Calculated properties

r²SCAN run on an O dangling bond (backed by one Si) near the interface of SiO2 on Si(111), 4.2 Å into the amorphous SiO2 from interface 1, Fermi level at the VBM of Si, against H2 molecules (remark: one site in one model; the defect moves or rebonds away from this site; its rebonding leaves an atom further out short of a bond; not checked against measurements) finished: formation energy relative to the H-passivated site (q = 0) = 0.30 eV